## amorphous ternary oxide containing indium and zinc in a mole ratio of 1 to 1, O atom (bonded to 3 In and 1 Zn; 3.99 Å from the defect) at interstitial H (charge -1; as a hydroxyl; nearest metals Zn at 2.6 Å, Zn at 2.6 Å, In at 2.7 Å, In at 2.7 Å and Zn at 3.0 Å)
DFT (r2SCAN) results
remark: such values missed their lab check; a learned potential made the glass; it may ionize in a larger cell; metals trap two of the electrons, and in HSE06 such forms are almost never as stable as charge +1; includes a lasting rearrangement of the glass; the sign means little, as η is near 1
¹⁷O quadrupolar coupling constant C_Q: 3.11 MHz
EFG tensor asymmetry: 0.92

## amorphous In-Ga-Zn oxide (In:Ga:Zn = 2:3:1), O atom (bonded to 1 In and 2 Ga; 3.58 Å from the defect) at interstitial H (charge +1; as a hydroxyl; nearest metals Ga at 2.4 Å, Ga at 2.7 Å, Ga at 2.7 Å, Ga at 3.4 Å and In at 3.5 Å)
LAK on r2SCAN geometries results
remark: such values missed their lab check; a learned potential made the glass
¹⁷O quadrupolar coupling constant C_Q: 4.80 MHz

## amorphous ternary oxide containing gallium and zinc in a mole ratio of 5 to 1, O atom (bonded to 3 Ga at 1.84 to 2.10 Å), defect-free, melt-quenched sample 7
r2SCAN with semicore states results
remark: such values missed their lab check; a learned potential made the glass
¹⁷O quadrupolar coupling constant C_Q: 6.58 MHz

## amorphous In-Ga oxide (In:Ga = 3:1), O atom (neighbours Ga at 1.96 Å (which has 4 O), Ga at 1.97 Å (4 O), In at 2.17 Å (4 O); 2.24 Å from the defect) at an O vacancy (charge +2; the missing O was bonded to 3 In and 1 Ga; nearest metals Ga at 2.0 Å, In at 2.3 Å, In at 2.7 Å, In at 2.8 Å and In at 3.1 Å)
HSE06 on r2SCAN geometries results
remark: such values missed their lab check; a learned potential made the glass; the sign means little, as η is near 1
¹⁷O quadrupolar coupling constant C_Q: 5.28 MHz
EFG tensor asymmetry: 0.83

## amorphous 1:4:1 indium-gallium-zinc oxide, O atom (bonded to 2 Ga and 1 Zn; 2.67 Å from the defect) at interstitial H (charge +1; as a hydroxyl; nearest metals Ga at 2.3 Å, Zn at 2.3 Å, Ga at 2.4 Å, Ga at 2.5 Å and In at 2.8 Å)
LAK on r2SCAN geometries results
remark: such values missed their lab check; a learned potential made the glass
¹⁷O quadrupolar coupling constant C_Q: 6.56 MHz

## amorphous In-Ga-Zn oxide (In:Ga:Zn = 1:3:2), O atom (bonded to 3 Ga at 1.83 to 1.92 Å), defect-free, quenched sample 8
LAK on r2SCAN geometries results
remark: such values missed their lab check; a learned potential made the glass
¹⁷O quadrupolar coupling constant C_Q: 6.27 MHz

## amorphous 1:2:1 indium-gallium-zinc oxide, O atom (bonded to 1 In and 2 Ga; 2.71 Å from the defect) at an O vacancy (charge +2; the missing O was bonded to 2 In, 1 Ga and 1 Zn; nearest metals In at 2.3 Å, In at 2.5 Å, Ga at 2.5 Å, Zn at 2.5 Å and In at 3.3 Å)
DFT (r2SCAN) results
remark: such values missed their lab check; a learned potential made the glass
¹⁷O quadrupolar coupling constant C_Q: 5.71 MHz
EFG tensor asymmetry: 0.49

## amorphous ternary oxide containing gallium and zinc in a mole ratio of 1 to 2, O atom (bonded to 1 Ga and 2 Zn; 3.45 Å from the defect) at interstitial H (charge -1; as H on metal; nearest metals Zn at 1.6 Å, Zn at 1.7 Å, Zn at 2.0 Å, Zn at 2.7 Å and Zn at 3.4 Å)
LAK on r2SCAN geometries results
remark: such values missed their lab check; a learned potential made the glass; usually not the lowest form at this charge
¹⁷O quadrupolar coupling constant C_Q: 4.17 MHz

## amorphous ternary oxide containing indium and gallium in a mole ratio of 1 to 2, O atom (bonded to 2 In and 1 Ga; 3.72 Å from the defect) at interstitial H (charge +1; as a hydroxyl; nearest metals Ga at 2.3 Å, In at 2.4 Å, In at 2.6 Å, Ga at 2.7 Å and In at 2.9 Å)
DFT (r2SCAN) results
remark: such values missed their lab check; a learned potential made the glass
¹⁷O quadrupolar coupling constant C_Q: 3.85 MHz
EFG tensor asymmetry: 0.40

## amorphous In-Ga-Zn oxide (In:Ga:Zn = 5:1:6), O atom (bonded to 1 In, 1 Ga and 2 Zn; 3.54 Å from the defect) at an O vacancy with one H 3.3 Å away (charge -1; as H on metal; the missing O was bonded to 2 In and 2 Zn; the metals nearest to the vacant site are In at 1.6 Å, Zn at 1.8 Å, Zn at 2.0 Å, Zn at 2.3 Å and Zn at 3.6 Å)
LAK on r2SCAN geometries results
remark: such values missed their lab check; a learned potential made the glass; it may ionize in a larger cell; metals trap two of the electrons, and in HSE06 such forms are almost never as stable as charge +1
¹⁷O quadrupolar coupling constant C_Q: 1.58 MHz

## amorphous 3:1:1 indium-gallium-zinc oxide, O atom (bonded to 1 In and 2 Ga; to 2 In and 2 Ga without the defect; 3.68 Å from the defect) at an O vacancy (charge 0; the missing O was bonded to 2 In and 2 Zn; nearest metals Zn at 1.4 Å, Zn at 1.5 Å, In at 2.4 Å, In at 2.6 Å and Zn at 3.6 Å)
DFT (r2SCAN) results
remark: such values missed their lab check; a learned potential made the glass
¹⁷O quadrupolar coupling constant C_Q: 4.68 MHz
EFG tensor asymmetry: 0.26

## amorphous In-Ga-Zn oxide (In:Ga:Zn = 10:1:1), O atom (bonded to 2 In, 1 Ga and 1 Zn; 3.03 Å from the defect) at an O vacancy (charge 0; the missing O was bonded to 3 In and 1 Ga; nearest metals Ga at 1.7 Å, In at 1.9 Å, In at 2.4 Å, In at 2.9 Å and In at 3.5 Å)
HSE06 on r2SCAN geometries results
remark: such values missed their lab check; a learned potential made the glass
¹⁷O quadrupolar coupling constant C_Q: 3.29 MHz

## amorphous ternary oxide containing indium and gallium in a mole ratio of 1 to 1, O atom (bonded to 3 In and 1 Ga; 3.18 Å from the defect) at an O vacancy (charge 0; the missing O was bonded to 2 In and 1 Ga; nearest metals Ga at 1.6 Å, In at 2.0 Å, In at 2.3 Å, In at 3.6 Å and In at 3.7 Å)
DFT (r2SCAN) results
remark: such values missed their lab check; a learned potential made the glass
¹⁷O quadrupolar coupling constant C_Q: 1.24 MHz
EFG tensor asymmetry: 0.74

## amorphous ternary oxide containing indium and zinc in a mole ratio of 1 to 5, O atom (bonded to 1 In and 3 Zn; 3.16 Å from the defect) at an O vacancy (charge 0; the missing O was bonded to 1 In and 3 Zn; nearest metals Zn at 1.7 Å, Zn at 1.9 Å, Zn at 2.0 Å, In at 2.6 Å and Zn at 3.1 Å)
LAK on r2SCAN geometries results
remark: such values missed their lab check; a learned potential made the glass; it may ionize in a larger cell
¹⁷O quadrupolar coupling constant C_Q: 2.27 MHz

## amorphous 1:3:6 indium-gallium-zinc oxide, O atom (bonded to 3 Zn at 1.86 to 1.93 Å), defect-free, melt-quenched sample 8
r2SCAN with semicore states results
remark: such values missed their lab check; a learned potential made the glass
¹⁷O quadrupolar coupling constant C_Q: 4.34 MHz

## amorphous Ga-Zn oxide (Ga:Zn = 1:1), O atom (bonded to 3 Ga; 2.85 Å from the defect) at an O vacancy holding one H (charge +1; as H on metal; the missing O was bonded to 2 Ga and 1 Zn; nearest metals Ga at 1.6 Å, Ga at 2.0 Å, Zn at 2.5 Å, Zn at 3.1 Å and Zn at 3.3 Å)
LAK on r2SCAN geometries results
remark: such values missed their lab check; a learned potential made the glass
¹⁷O quadrupolar coupling constant C_Q: 5.75 MHz

## amorphous ternary oxide containing indium and zinc in a mole ratio of 1 to 2, O atom (bonded to 2 In and 2 Zn; 2.84 Å from the defect) at an O vacancy with one H 2.4 Å away (charge -1; as H on metal; the missing O was bonded to 2 In and 2 Zn; the metals nearest to the vacant site are In at 1.8 Å, Zn at 2.2 Å, In at 2.4 Å, Zn at 2.4 Å and Zn at 3.5 Å)
HSE06 on r2SCAN geometries results
remark: such values missed their lab check; a learned potential made the glass; it may ionize in a larger cell; metals trap two of the electrons, and in HSE06 such forms are almost never as stable as charge +1
¹⁷O quadrupolar coupling constant C_Q: -2.13 MHz

## amorphous In-Zn oxide (In:Zn = 1:3), O atom (bonded to 1 In and 3 Zn; 2.69 Å from the defect) at interstitial H (charge +1; as a hydroxyl; nearest metals Zn at 2.3 Å, Zn at 2.5 Å, Zn at 2.5 Å, Zn at 2.5 Å and In at 2.6 Å)
LAK on r2SCAN geometries results
remark: such values missed their lab check; a learned potential made the glass
¹⁷O quadrupolar coupling constant C_Q: 3.01 MHz

## amorphous ternary oxide containing gallium and zinc in a mole ratio of 1 to 5, O atom (bonded to 4 Zn; 2.86 Å from the defect) at an O vacancy with one H 2.6 Å away (charge -1; as H on metal; the missing O was bonded to 1 Ga and 2 Zn; the metals nearest to the vacant site are Zn at 1.4 Å, Zn at 1.5 Å, Zn at 1.8 Å, Ga at 2.5 Å and Zn at 2.9 Å)
DFT (r2SCAN) results
remark: such values missed their lab check; a learned potential made the glass; it may ionize in a larger cell; metals trap two of the electrons, and in HSE06 such forms are almost never as stable as charge +1
¹⁷O quadrupolar coupling constant C_Q: -2.45 MHz
EFG tensor asymmetry: 0.58

## amorphous ternary oxide containing indium and zinc in a mole ratio of 5 to 1, O atom (bonded to 3 In and 1 Zn; 3.31 Å from the defect) at an O vacancy with one H 2.1 Å away (charge -1; as H on metal; the missing O was bonded to 3 In; the metals nearest to the vacant site are In at 1.7 Å, In at 1.8 Å, In at 2.2 Å, In at 3.6 Å and In at 3.9 Å)
HSE06 on r2SCAN geometries results
remark: such values missed their lab check; a learned potential made the glass; the structure isn't a minimum in HSE06; metals trap two of the electrons, and in HSE06 such forms are almost never as stable as charge +1
¹⁷O quadrupolar coupling constant C_Q: -2.52 MHz

## amorphous In-Ga oxide (In:Ga = 1:5), O atom (bonded to 1 In and 2 Ga; 3.36 Å from the defect) at interstitial H (charge -1; as a hydroxyl; nearest metals Ga at 2.6 Å, Ga at 2.6 Å, Ga at 2.8 Å, Ga at 2.8 Å and In at 3.0 Å)
DFT (r2SCAN) results
remark: such values missed their lab check; a learned potential made the glass; the structure isn't a minimum in HSE06; metals trap two of the electrons, and in HSE06 such forms are almost never as stable as charge +1; includes a lasting rearrangement of the glass
¹⁷O quadrupolar coupling constant C_Q: 4.26 MHz
EFG tensor asymmetry: 0.77

## amorphous In-Ga-Zn oxide (In:Ga:Zn = 3:2:1), O atom (bonded to 1 In, 1 Ga and 1 Zn; 2.79 Å from the defect) at an O vacancy holding one H (charge +1; as H on metal; the missing O was bonded to 1 Ga and 3 Zn; nearest metals Ga at 1.8 Å, Zn at 2.1 Å, Zn at 2.4 Å, Zn at 2.5 Å and In at 3.2 Å)
DFT (r2SCAN) results
remark: such values missed their lab check; a learned potential made the glass
¹⁷O quadrupolar coupling constant C_Q: 3.65 MHz
EFG tensor asymmetry: 0.55

## amorphous ternary oxide containing indium and gallium in a mole ratio of 2 to 1, O atom (bonded to 4 In at 2.16 to 2.34 Å), defect-free, melt-quenched sample 8
r2SCAN with semicore states results
remark: such values missed their lab check; a learned potential made the glass
¹⁷O quadrupolar coupling constant C_Q: 1.49 MHz

## amorphous Ga-Zn oxide (Ga:Zn = 2:1), O atom (bonded to 2 Ga and 1 Zn; 2.85 Å from the defect) at interstitial H (charge -1; as H on metal; nearest metals Ga at 1.5 Å, Zn at 2.2 Å, Ga at 2.7 Å, Ga at 3.2 Å and Zn at 3.7 Å)
HSE06 on r2SCAN geometries results
remark: such values missed their lab check; a learned potential made the glass; usually not the lowest form at this charge
¹⁷O quadrupolar coupling constant C_Q: 4.18 MHz

## amorphous In-Ga-Zn oxide (In:Ga:Zn = 4:1:1), O atom (bonded to 1 In, 1 Ga and 1 Zn; 3.70 Å from the defect) at an O vacancy (charge 0; the missing O was bonded to 2 In, 1 Ga and 1 Zn; nearest metals Zn at 1.7 Å, Ga at 1.7 Å, In at 2.4 Å, In at 2.4 Å and Ga at 3.3 Å)
HSE06 on r2SCAN geometries results
remark: such values missed their lab check; a learned potential made the glass
¹⁷O quadrupolar coupling constant C_Q: 5.59 MHz

## Ga$_{2}$O$_{3}$ (amorphous), O atom (bonded to 3 Ga; 3.62 Å from the defect) at interstitial H (charge -1; as a hydroxyl; nearest metals Ga at 2.4 Å, Ga at 2.5 Å, Ga at 2.7 Å, Ga at 3.3 Å and Ga at 3.3 Å)
DFT (r2SCAN) results
remark: such values missed their lab check; a learned potential made the glass; metals trap two of the electrons; includes a lasting rearrangement of the glass
¹⁷O quadrupolar coupling constant C_Q: 6.64 MHz
EFG tensor asymmetry: 0.44

## a-InGaZnO$_{4}$ (cooling rate 3 K/ps), O atom (bonded to 2 In and 1 Zn; to 3 In and 1 Zn without the defect; 3.40 Å from the defect) at interstitial H (charge +1; as a hydroxyl; nearest metals In at 2.6 Å, In at 2.6 Å, In at 2.6 Å, Zn at 2.7 Å and Zn at 3.0 Å)
HSE06 on r2SCAN geometries results
remark: such values missed their lab check; a learned potential made the glass; the sign means little, as η is near 1
¹⁷O quadrupolar coupling constant C_Q: -3.17 MHz